Calculations on intermetallic Sc3RhAl3Sn2 (P-62m, hexagonal) with r2SCAN yield a shear modulus of 64.2 GPa, an E-modulus of 157 GPa, a Poisson's ratio of 0.22, a D_calc of 5.28 g/cm^3, an incompressibility K of 94.0 GPa and a universal anisotropy index A^U of 0.18.
Calculations on intermetallic W5Cr (Cmmm, orthorhombic) with r2SCAN yield a shear modulus of 153 GPa, an E-modulus of 395 GPa, a Poisson's ratio of 0.29, a D_calc of 17.6 g/cm^3, an incompressibility K of 309 GPa and a universal anisotropy index A^U of 0.04.